Computed values

When a neutral Te atom on Si's site in clean Si(001)-2×1, strained by −1.5% in its plane (2.29 nm² cell) is calculated with RPBE//r²SCAN+rVV10 (remark: r2SCAN+rVV10 missed its lab check; may include the trapping of the dopant's carrier), the ΔE(9→2), negative when favorable is -1.27 eV and the ΔE$_{seg}$ (L9 → L3, trough site between dimer rows), <0 favourable is -0.59 eV.